Simulation summary

At the RPBE level, Mg diffusion along the Σ5 (001) twist grain boundary in fcc Al (remark: the same calculation in r2SCAN missed its lab check) shows a substitutional Mg energy relative to the most stable Mg site there of 0.00 eV, an energy difference between the substitutional Mg–vacancy pair on Al sites and the most stable state of Mg there of 0.38 eV and a relative energy of the Mg interstitial or interstitialcy, referenced to the most stable Mg state there of 0.86 eV.